DFT results

Calculations on a Rh(i) center in m-hafnium dioxide (in its lowest form at each charge) with DD-r2SCAN (remark: not checked against measurements) yield an Ω_rel for q = +1 with EF at the valence-band maximum of 10.2 Å^3, a relaxation volume in charge state +1 with the Fermi level at the conduction band minimum of 11.4 Å^3, a change in formation energy per unit tensile biaxial strain in the (001) plane for charge state +1 with the Fermi level at the valence band maximum of -219 meV/% and a ∂E_form/∂ε for [100] uniaxial loading with free lateral relaxation, tensile strain positive, charge +1, Fermi energy at the VBM of -124 meV/%.
Calculations on the V(N)–Ca(Al) center in wurtzite aluminium nitride [P63mc, hexagonal] (charge +1, spin 1/2, about Cs symmetry) with r2SCAN on HSE06 geometries yield a total spin-up minus spin-down population of the Al atoms of 0.57 electrons, a total spin-up minus spin-down population of the Ca atoms of 0.16 electrons and a total spin-up minus spin-down population of the N atoms of 0.27 electrons.
With HSE06 ΔSCF, we obtain for an O atom (bonded to 2 Hf at 1.98 Å with an angle of 169°; 1.0 Å from the defect's centre; 2.4 Å into the amorphous HfO2 from the interface) at an O vacancy (charge 0; 1.9 Å into the amorphous HfO2 from the interface) in a stack of amorphous HfO2 on amorphous InGaZnO4 (remark: atoms' shifts narrowly missed their lab check; one small model of the interface; includes a wider rearrangement of the stack; atoms move off their sites; the carrier is trapped on other atoms nearby) an O 1s binding energy shift relative to the average inside the defect-free amorphous HfO2 of -0.62 eV.
With DFT (PBEsol), we obtain for HfO2 (polar orthorhombic, No. 29) doped with Y and V on 6.25% and 6.25% of the cation sites respectively (stress-free, one quasi-random Hf28Y2V2O64 cell, single domain, axis 1 the long one and 3 along the polarization as counted from fluorite) (remark: not checked against measurements) a piezoelectric coefficient e31 of -1.90 C m⁻², a piezoelectric coefficient e32 of -1.56 C m⁻², a piezoelectric coefficient e15 of 0.15 C m⁻² and a piezoelectric coefficient e24 of 0.66 C m⁻².